DFT results

formula & symmetry & method & DOS near E$_{F}$ (about ±0.4 eV) [states/eV per atom] \\
\hline
Ga$_{3}$Al$_{3}$N$_{4}$As$_{2}$ & P3m1 & DFT-PBEsol & 0.171 \\